HSE06-D3(BJ)//r²SCAN+rVV10 with a ωB97M-V cluster correction predicts that the reaction N-SiH(NMe2)2* + NH2 → N-SiH(NMe2)(NMeCH2)* + NH3 (hydrogen abstraction by a radical; following N-H* + SiH(NMe2)3 → N-SiH(NMe2)2* + HNMe2; the grafted Si is bonded to one NH of the surface) on β-Si3N4(0001) functionalized with 6.0 NH2 and 6.0 NH per square nanometer (1.50 nm² cell) (remark: not checked against measurements; no other adsorption site was searched) has a reactant adsorption energy (negative if bound) of 0.03 eV.
RPBE//r²SCAN+rVV10 gives the reaction O-H* + VCp2 → O-V(C5H5)* + CpH (first ligand exchange) on α-cristobalite SiO2(101) with 4.9 single silanols per nm² (1.63 nm² cell) (remark: not checked against measurements) an adsorption energy before reaction (negative if bound) of 0.30 eV and a reaction energy at the most stable site found, from separated reactants to separated products of 0.77 eV.
RPBE//r²SCAN+rVV10 gives the etch step (*Ge)2(*GeH)GeF + HCl(g) → (*Ge)2GeClF + *GeH2 (HCl breaking the Ge-Ge dimer bond) on H/Ge(100)-(2×1) with H-Ge-Ge-H dimers (1.28 nm² cell) (remark: not checked against measurements) a reactant adsorption energy (negative if bound) of 0.03 eV.
rev-vdW-DF2//r²SCAN+rVV10 gives the reaction Ge2H6(g) → Ge2H5* + H* (dissociative adsorption; Ge2H5 goes to the Ge atom and H to the Sn atom) at the two atoms of one dimer (bare Ge and bare Sn) on otherwise H-covered Ge(001)-2×1 (2.56 nm² cell) (remark: not checked against measurements) an adsorption energy before reaction (negative if bound) of -0.48 eV and a reaction energy from separated reactants to product of -1.12 eV.
RPBE//r²SCAN+rVV10 predicts that the reaction O-TaCl4* + H2O → O-TaCl3(OH)* + HCl (co-reactant's ligand exchange; following O-H* + TaCl5 → O-TaCl4* + HCl; the grafted Ta is bonded to two O of the surface) on monoclinic HfO2(001) hydroxylated to 7.6 bridging OH/nm² (1.06 nm² cell) (remark: not checked against measurements) has a reactant adsorption energy (negative if bound) of -0.51 eV and a reaction energy from separated reactants to separated products at the most favorable site found of -0.30 eV.
RPBE//r²SCAN+rVV10 predicts that the ligand transfer F* + AlCl3 → Cl* + AlFCl2, which hands Cl to the added Al atom (originally bonded to 5 F) on α-AlF3(01-12) with an added AlF3 monomer (1.92 nm² cell) (remark: not checked against measurements) has an adsorption energy before reaction (negative if bound) of -0.96 eV, a ΔE (separated reactants → separated products) of 0.09 eV, an energy of reaction from the isolated reactants to the adsorbed products, without desorption of -0.52 eV and an E_des(product) of 0.61 eV.
HSE06-D3(BJ)//r²SCAN+rVV10 predicts that the reaction Si-H* + Ti(OMe)4 → Si-Ti(OMe)3* + MeOH (ligand exchange on a hydrogen-ended surface) on Si(100)-(2×1), with one H on each dimer atom (1.18 nm² cell) (remark: not checked against measurements) has a reactant adsorption energy (negative if bound) of -0.63 eV, a reaction energy with reactants and products at infinite separation of 0.33 eV, an E(adsorbed products before desorption) − E(separated reactants) of -0.22 eV and a ΔE_des (gaseous product) of 0.54 eV.
r²SCAN+rVV10 gives the reaction CCl4(g) → CCl3* + Cl* (dissociative adsorption; CCl3 goes to the P atom and Cl to the In atom) at the two atoms of one dimer (bare In and bare P) on clean InP(001) with the (2×4) mixed-dimer reconstruction (2.77 nm² cell) (remark: not checked against measurements) an adsorption energy before reaction (negative if bound) of -0.45 eV and a reaction energy from separated reactants to product of -2.43 eV.
rev-vdW-DF2//r²SCAN+rVV10 gives the etch step (*Ge)(*Si)(*SiH)GeH + H2O2(g) → (*Si)(*SiH)GeH(OH) + *Ge(OH) (H2O2 breaking the Ge-Ge back bond) on dimerized Si0.5Ge0.5(100)-(2×1) with all dimer atoms singly capped by hydrogen (at the Ge that starts bonded to H at 1.54, Si at 2.40, Si at 2.46 and Ge at 2.44 Å, whose 2.44 Å bond breaks, 1.22 nm² cell) (remark: not checked against measurements; one random arrangement of the alloy) a reactant adsorption energy (negative if bound) of -0.30 eV and a product energy relative to the separated reactants of -2.68 eV.
RPBE//r²SCAN+rVV10 gives the reaction O-H* + Zn(acac)2 → O-Zn(acac)* + Hacac (first ligand exchange) on hydroxylated wurtzite ZnO(0001), OH_br density = 5.6 nm⁻² (br = bridging) (1.08 nm² cell) (remark: not checked against measurements; a bond of the adsorbed molecule has already changed; the polar slab has an unscreened field) an adsorption energy before reaction (negative if bound) of 0.55 eV.
r²SCAN+rVV10 predicts that the reaction SiHCl3(g) → SiHCl2* + Cl* (dissociative adsorption) at the two atoms of one dimer (bare Si and bare Si) on otherwise H-covered 3C-SiC(001)-2×1 (1.52 nm² cell) (remark: not checked against measurements) has an adsorption energy before reaction (negative if bound) of -0.51 eV and a reaction energy from separated reactants to product of -2.95 eV.
rev-vdW-DF2//r²SCAN+rVV10 predicts that the reaction O-AlMe(OiPr)* + H2O2 → O-Al(OMe)(OiPr)* + H2O (oxidant's insertion; following O-H* + AlMe2(OiPr) → O-AlMe(OiPr)* + CH4; the grafted Al is bonded to one O and one OH of the surface) on OH-terminated α-Al2O3(0001) with a bridging-OH coverage of 15.3 per nm² (1.37 nm² cell) (remark: not checked against measurements) has an adsorption energy before reaction (negative if bound) of -0.97 eV, an energy of the separated products relative to the separated reactants of -3.80 eV, an energy of reaction from isolated reactants to adsorbed products, before any product desorbs of -4.49 eV and an energy required to desorb the gaseous product of 0.68 eV.